DFT results

At the HSE06 level, the neutral O vacancy (site 3 of 3) in γ-K2CO3 (24-atom host supercell, chemical potentials taken from the elemental phases) (remark: doubtful: it includes the strain energy of another functional's geometry) shows a formation energy of 4.87 eV.
According to mBEEF, the (0001) surface of Co2Ga2Sn in P-3m1 (9.7 Å film) (remark: doubtful: it includes the strain energy of another functional's geometry) has a surface energy of 1.58 J/m2.
According to HSE06@PBE, Zn3S2Se(11-20) surface in P3m1 (film thickness 3.9 Å) has an ionization energy of 6.79 eV.
At the r2SCAN+D3(BJ)-ATM level, Ca5Pd2 in C2/c shows a volume of 29.5 Å³/atom.
According to HSE06, La2Co4SiGeN2 in Amm2 has a net magnetic moment of 0.78 μB/atom.
According to LDA, the neutral Sr vacancy in SrAuZnSi2 in I-4m2 (simulation box of 25 atoms) has a density of states within about 0.4 eV of the Fermi level of 0.290 states/eV per atom.
According to r2SCAN, neutral Au on the Mg site in MgAuIn in P-62m (simulation box of 27 atoms) has a mean outward shift of the defect site's first shell of neighbours of 0.003 Å and a largest shift of a host atom of 0.197 Å.
According to GAM, Ni replacing Si in β-Lu2Si2O7 (1-in-6 replacement) (remark: doubtful: it includes the strain energy of another functional's geometry) has a substitution energy of 9.04 eV.